Computed values

With r²SCAN+rVV10, we obtain for CrZrTaC3 (010) in Imm2 (8.9 Å film) a work function of 3.99 eV. Calculations on Nb3Ge2 (100) in P4/mbm (6.8 Å film) with optB88-vdW yield a work function of 4.50 eV. With HSE06, we obtain for a (001) slab of Mg5TiIr6 (about 13 Å thick ({110} on the underlying cubic axes), with In for the outermost Mg) a work function of 4.21 eV. With LDA, we obtain for Nb2Mo (001) in I4/mmm (14.6 Å film) a work function of 4.04 eV. Calculations on Mg3Pd (11-20) in P63/mmc (6.9 Å film) with r²SCAN+SOC yield a work function of 3.91 eV. Calculations on a (001) slab of Ca2ScO3 (about 10 Å thick ({110} on the underlying cubic axes)) with PBEsol yield a work function of 3.27 eV. Calculations on CoNi4 (001) in I4/m (6.9 Å film) with LDA yield a work function of 4.92 eV. Calculations on B2 ScIr (110) (13.5 Å film) with rVV10 yield a work function of 4.44 eV.